First-principles data

Y2Pt4InAl in P-3m1 | PET-MAD-S 1.6 (machine-learned potential) | formation energy: -1.2 eV per atom
VPt7 in I4/mmm, (100) face, 7.8-Å-thick slab | HSE06 | magnetic moment: 0.0 μB per atom
Nb3Ni in Pm-3n, Co replacing Ni (CoNi), 1/8 substitution | r2SCAN | substitution energy: 0.3 eV
LaYInGa in F-43m | r2SCAN | formation energy: -0.6 eV per atom
Ca5Ga in P4/mmm | r2SCAN+D4 (remark: doubtful: it includes the strain energy of another functional's geometry) | formation energy: -0.1 eV per atom
Ag3Al7 in C2/m, (110) face, 8.7-Å-thick slab | HSEsol | calculated band gap: 0.0 eV
MgCdZn2Se4 in Cm, As substituting for Se (next to 1 Cd, 1 Mg and 2 Zn), 1 in 16 | r2SCAN | substitution energy: 2.5 eV
TaMo in P4/nmm | r2SCAN | density of states within about 0.2 eV of the Fermi level: 0.667 states/eV per atom